{"formula": "tetragonal HgF", "sg": "I4/mmm, no. 139", "xc": "HSE06+D3", "remark": "doubtful: two programs disagree under rVV10", "calculated bandgap energy [eV]": 2.50}
{"formula": "FrLi3S2", "sg": "P-3m1", "xc": "PET-MAD-S 1.6 (machine-learned potential)", "C44 [GPa]": 4.98, "Poisson's ratio (Voigt–Reuss–Hill average)": 0.315, "longitudinal sound speed in the polycrystalline material [km s⁻¹]": 2.100, "vt (polycrystal) [km s⁻¹]": 1.093, "elastic Debye temperature θD [K]": 113.1}
{"formula": "hexagonal TiNbSiC", "sg": "P6_3mc, no. 186", "xc": "PET-MAD-S 1.6 (machine-learned potential)", "bulk modulus B0 [GPa]": 176}
{"formula": "orthorhombic BeHgS2", "sg": "Pmc2_1, no. 26", "xc": "r2SCAN", "remark": "without LO-TO splitting", "highest-frequency Γ mode without LO–TO splitting [cm⁻¹]": 569}
{"formula": "monoclinic K2CaIBr3", "sg": "Cm, no. 8", "case": "+2% uniaxial strain parallel to [010]", "xc": "r2SCAN", "mean atomic volume [Å3/atom]": 35.4}
{"formula": "tetragonal SrCaZn", "sg": "P4/nmm, no. 129", "xc": "r2SCAN", "lowest zone-center optical phonon frequency (negative if imaginary) [cm⁻¹]": 61.71}
{"formula": "SnSi9", "sg": "I-4", "xc": "HSE06", "calculated smallest direct gap [eV]": 1.772}
{"formula": "trigonal HfTi2Te6", "sg": "P-31m, no. 162", "case": "under biaxial strain of -2% in the (0001) plane", "xc": "rVV10", "remark": "doubtful", "strain energy per atom [meV atom⁻¹]": 6.263}
{"formula": "tetragonal Ti6Mo2CuNi3", "sg": "I4mm, no. 107", "xc": "MS-B86bl", "N(E) within ~0.4 eV of EF [states/eV per atom]": 1.052}
{"formula": "rhombohedral Al4C3", "case": "ε_biax = -3% in the (10-10) plane, all other strains zero", "xc": "r2SCAN", "mean nearest-neighbor separation [Å]": 1.917, "smallest first-neighbour distance of carbon [Å]": 1.867, "distance from carbon to the furthest atom in its first coordination sphere [Å]": 2.160}
{"formula": "cubic Cu3As", "sg": "Pm-3m, no. 221", "xc": "TPSSh", "calculated bandgap energy [eV]": 1.48}
{"formula": "Pd2CuZn6", "sg": "P-62m", "xc": "HSE06", "calculated bandgap energy [eV]": 0.00}
{"formula": "monoclinic TiPt2S3Se3", "sg": "Cm, no. 8", "case": "ε_biax = -2.25% in the (001) plane, all other strains zero", "xc": "r2SCAN+D3(BJ)", "remark": "without LO-TO splitting", "highest-frequency Γ mode without LO–TO splitting [cm⁻¹]": 414}
{"formula": "BaCaPBr", "sg": "R-3m", "xc": "PBEsol", "orientationally averaged refractive index in the long-wavelength limit": 2.291, "ne − no": -0.107}
{"formula": "trigonal Ga3BP3Sb", "sg": "P3m1, no. 156", "xc": "PBEsol", "N(E) within ~0.2 eV of EF [states/eV per atom]": 0.161, "arithmetic mean of the Voigt and Reuss shear moduli [GPa]": 32.86, "polycrystalline Young's modulus (Hill) [GPa]": 86.70, "C11 [GPa]": 108.5, "C12 [GPa]": 66.71, "C13 [GPa]": 45.77}
{"formula": "monoclinic Zn4Se2STe", "sg": "Pm, no. 6", "xc": "PET-OMat-S (machine-learned potential)", "remark": "doubtful: it includes the strain energy of another functional's geometry", "ΔEf [eV/atom]": -0.49}
{"formula": "trigonal RbLiHfF6", "sg": "P312, no. 149", "xc": "SCAN+rVV10", "calculated bandgap energy [eV]": 8.17}
{"formula": "tetragonal Cs2MoBr5", "sg": "P4/mmm, no. 123", "xc": "HSE06", "remark": "not the ground state; doubtful: two programs disagree under PBEsol", "largest local magnetic moment (spin contribution) [Bohr magnetons]": 2.410}
{"formula": "hexagonal SrPdAg4", "sg": "P-6m2, no. 187", "case": "under biaxial strain of -3% in the (10-10) plane", "xc": "PBEsol", "mean atomic volume [Å3/atom]": 19.6}
{"formula": "tetragonal CdCN2", "sg": "I-4m2, no. 119", "xc": "r2SCAN", "calculated smallest direct gap [eV]": 3.420}
{"formula": "A15 V3Ge", "case": "sheared by +3.6% between the [001] and [110] axes", "xc": "PBEsol", "N(E) within ~0.2 eV of EF [states/eV per atom]": 1.467, "strain energy per atom [meV atom⁻¹]": 1.738, "shear stress τ [GPa]": 1.826}
{"formula": "tetragonal PdAu3", "sg": "I4/mmm, no. 139", "xc": "N12", "remark": "without LO-TO splitting", "highest-frequency Γ mode without LO–TO splitting [cm⁻¹]": 170}
{"formula": "monoclinic Sr2CaPbTe4", "sg": "P2/m, no. 10", "xc": "GW (G0W0 from r2SCAN)", "calculated smallest direct gap [eV]": 3.103}
{"formula": "Cs2KRbAu2P2", "sg": "Pm", "case": "at 4 GPa", "xc": "HSE06", "calculated bandgap energy [eV]": 1.26}
{"formula": "tetragonal MnFe2Al3", "sg": "P4/mmm, no. 123", "xc": "HSE06", "remark": "doubtful: the cells may be in different spin or electronic states, so their differences needn't come from the stated change", "net magnetization [Bohr magnetons per atom]": 0.66}
{"formula": "tetragonal ZnAl6SiN8", "sg": "P-42m, no. 111", "xc": "PET-MAD-S 1.6 (machine-learned potential)", "bulk modulus B0 [GPa]": 195}
{"formula": "monoclinic Li5CuO4", "sg": "C2/m, no. 12", "xc": "PBEsol", "remark": "doubtful", "εs": 9.1}
{"formula": "rhombohedral Cd5S2Se3", "sg": "R3m, no. 160", "xc": "HSE06", "lowest zone-center optical phonon frequency (negative if imaginary) [cm⁻¹]": 26.65}
{"formula": "orthorhombic HfAu4Si", "sg": "Cmmm, no. 65", "xc": "PET-MAD-S 1.6 (machine-learned potential)", "mean atomic volume [Å3/atom]": 17.6}
{"formula": "rhombohedral EuOCl", "sg": "R-3m, no. 166", "xc": "HSE06", "net magnetization [Bohr magnetons per atom]": 2.00}
{"formula": "tetragonal ScGaAlN3", "sg": "I4mm, no. 107", "case": "at a pressure of 5 GPa", "xc": "DD-PBE0", "calculated smallest direct gap [eV]": 1.502}
{"formula": "cubic CuBC4N4", "sg": "P-43m, no. 215", "xc": "r2SCAN+D3(BJ)", "remark": "without LO-TO splitting", "highest-frequency Γ mode without LO–TO splitting [cm⁻¹]": 2321}